First-principles data

Within DD-RSH-CAM, CsKTeF6 in No. 149 is found to have a calculated lowest direct band-gap energy E_dir of 8.461 eV and a median energy of optical transitions of 15.82 eV.

magnesium cadmium sulfide (MgCd6S7) in No. 160 ((0001) in-plane biaxial strain of +0.75%) was studied in HSE06 hybrid DFT, where its calculated lowest direct band-gap energy E_dir equals 2.347 eV, its elastic strain energy equals 0.571 meV per atom and its ⟨σ_∥⟩ (tension positive) equals 0.725 GPa.

Fr3KBrCl3 in No. 38 was studied in mBEEF, where its calculated lowest direct band-gap energy E_dir equals 4.903 eV.

Within HSE06 hybrid DFT, calcium niobium sulfide (CaNb2S6) in No. 12 is found to have a calculated lowest direct band-gap energy E_dir of 1.902 eV.

C4H7BrINS2 in No. 9 (-4.5% uniaxial deformation along [100], cell otherwise fixed) was studied in r²SCAN+D3(BJ), where its calculated lowest direct band-gap energy E_dir equals 2.671 eV.

Within HSE06 hybrid DFT, LaCN2F in No. 63 is found to have a calculated lowest direct band-gap energy E_dir of 3.886 eV.

Within HSE03, strontium tin selenide (SrSn2Se3) in No. 71 (-2.4% [010] uniaxial strain) is found to have a calculated lowest direct band-gap energy E_dir of 0.878 eV.

potassium lanthanum oxide (KLaO2) in No. 194 (with the lattice vectors of KYO2) was studied in HSE06 hybrid DFT, where its calculated lowest direct band-gap energy E_dir equals 4.794 eV.

Within HSEsol, C10H10Fe in P21/c (at 3 GPa) is found to have a calculated lowest direct band-gap energy E_dir of 4.900 eV.

Within vdW-DF-cx, TiS2 in C2/m is found to have a calculated lowest direct band-gap energy E_dir of 0.560 eV.

tungsten indium oxide (WInO4) in No. 164 ((10-10) in-plane biaxial strain of -1%) was studied in r²SCANh, where its calculated lowest direct band-gap energy E_dir equals 5.030 eV.

Within GW (G0W0@r²SCAN), Cs4NiPtSe4 in Cm is found to have a calculated lowest direct band-gap energy E_dir of 1.885 eV.

Lu2S3 in Pnma (+2% uniaxial strain along [001], other dimensions held) was studied in HSEsol, where its calculated lowest direct band-gap energy E_dir equals 1.519 eV.

In5Ga3Se8 in P3m1 (+2% uniaxial strain along [11-20], other dimensions held) was studied in HSE06@PBE, where its calculated lowest direct band-gap energy E_dir equals 0.929 eV.

Sn3Si3N8 in C2 was studied in TASK, where its calculated lowest direct band-gap energy E_dir equals 2.661 eV.

Within HSE06 hybrid DFT, wolframite-type GaTaO4 in P2/c (+3% biaxial strain in the (001) plane, other dimensions held) is found to have a calculated lowest direct band-gap energy E_dir of 5.213 eV and a ⟨σ_∥⟩ (tension positive) of 13.13 GPa.

potassium tantalum niobium oxide (K4Ta3NbO12) in No. 229 was studied in HSE06 hybrid DFT, where its calculated lowest direct band-gap energy E_dir equals 3.353 eV.

Within HSE06+D3, C18H24N2O4 in No. 2 is found to have a calculated lowest direct band-gap energy E_dir of 1.703 eV and a hole effective mass m_h* harmonically averaged over directions of 1.514 m_e.

Within HSE06 hybrid DFT, In5AlP4As2 in No. 156 ((11-20) in-plane biaxial strain of +3%) is found to have a calculated lowest direct band-gap energy E_dir of 0.516 eV, an elastic strain energy of 19.13 meV per atom and a ⟨σ_∥⟩ (tension positive) of 3.865 GPa.

Within GGA-PBEsol, Hf3ZrO8 in I-42m (-2% biaxial strain in the (001) plane) is found to have a calculated lowest direct band-gap energy E_dir of 4.424 eV.

Within HSE06+D3(BJ), downeyite (SeO2) (strained +4.5% in shear between [110] and [001]) is found to have a calculated lowest direct band-gap energy E_dir of 5.281 eV and a median energy of optical transitions of 8.551 eV.

COS in No. 160 (at 3 GPa) was studied in GW (G0W0@r²SCAN), where its calculated lowest direct band-gap energy E_dir equals 8.039 eV.

C8H9NTe in P-1 was studied in evGW0@r²SCAN, where its calculated lowest direct band-gap energy E_dir equals 3.956 eV.

Within GGA-PBEsol, cadmium aluminum oxide (Cd2Al2O5) in No. 160 is found to have a calculated lowest direct band-gap energy E_dir of 0.474 eV.